Simulation summary

molybdenum phosphide contact on c-BN(001); r²SCAN with HSE06 band edges (remark: this method failed its lab check); electron barrier: 2.90 eV; hole barrier: 2.88 eV
MoIr on 3C-SiC(110); r²SCAN with HSE06 band edges (remark: this method failed its lab check); electron barrier: 0.64 eV; hole barrier: 1.58 eV
Ir2Si contact on silicon(111), with interfacial Sb; r²SCAN with HSE06 band edges (remark: this method failed its lab check); electron barrier: 0.63 eV; hole barrier: 0.49 eV
4H-SiC/B0.8Si0.2O1.6 interface; r²SCAN with hybrid band edges (remark: a learned potential made the glass; this method failed a lab check: barrier for electrons); electron barrier: 3.754 eV
rhodium germanide contact on germanium(110); r²SCAN with HSE06 band edges; electron barrier: 0.64 eV; hole barrier: 0.01 eV
cubic LuPd(111)/monoclinic calcium titanium silicate (100) interface; r²SCAN+rVV10 with HSE06 band edges (remark: this method failed a lab check: a barrier's change between two metals on one substrate); electron barrier: 0.34 eV; hole barrier: 4.40 eV
platinum(110)/single-layer tin disulfide contact; r²SCAN+rVV10 with HSE06 band edges (remark: the sheet didn't stay whole; this method failed a lab check: a barrier's change between two contacts, against spectra); electron barrier: 0.293 eV; hole barrier: 2.17 eV
monolayer GeS on IrTe2; r²SCAN+rVV10 with HSE06 band edges (remark: this method failed a lab check: a barrier's change between two contacts, against spectra); electron barrier: 1.671 eV; hole barrier: 0.728 eV
ditantalum silicide contact on α-Ga2O3(0001); r²SCAN with HSE06 band edges (remark: this method failed its lab check); electron barrier: 0.34 eV; hole barrier: 4.28 eV
hexagonal molybdenum phosphide (10-10)/orthorhombic Ba2ZnSb2(010) interface; r²SCAN+rVV10 with HSE06 band edges (remark: this method failed a lab check: a barrier's change between two metals on one substrate); electron barrier: 0.36 eV; hole barrier: 0.25 eV
cubic lanthanum monosulfide (100)/cubic strontium zirconate (100) interface; r²SCAN+rVV10 with HSE06 band edges (remark: this method failed a lab check: a barrier's change between two metals on one substrate); electron barrier: 0.20 eV; hole barrier: 4.64 eV
AuPb2 contact on silicon(111); r²SCAN with HSE06 band edges (remark: this method failed its lab check); electron barrier: 0.79 eV; hole barrier: 0.33 eV
Hf3Rh5 contact on O-terminated diamond(111); r²SCAN with HSE06 band edges (remark: this method failed its lab check); electron barrier: 4.05 eV; hole barrier: 1.24 eV
tetragonal NbIr(110)/cubic iron monosilicide (100) interface; r²SCAN+rVV10 with HSE06 band edges (remark: this method failed a lab check: a barrier's change between two metals on one substrate); electron barrier: 0.79 eV; hole barrier: 0.66 eV
TaNi2 contact on β-Ga2O3(001); r²SCAN with HSE06 band edges (remark: this method failed its lab check); electron barrier: 0.85 eV; hole barrier: 3.34 eV
cubic cobalt disilicide (111)/tetragonal AlInP2(112) [zincblende (110)] interface; r²SCAN+rVV10 with HSE06 band edges (remark: this method failed a lab check: a barrier's change between two metals on one substrate); electron barrier: 0.71 eV; hole barrier: 1.48 eV